Computed values

Formula & Space group & Functional & Remark & Result \\
\hline
LaVS4 & P-1 & r2SCAN+rVV10 & the magnetic order is undecided & magnetization M 0.16 μB per atom \\
Co3Pd9Te8 & No. 5 & r²SCAN & - & max. atomic moment 1.79 μ_B; saturation magnetization 0.00 T; absolute spin polarisation at the Fermi level 0.00 %; FM stabilisation energy against the most favourable competing order -43 meV per magnetic atom \\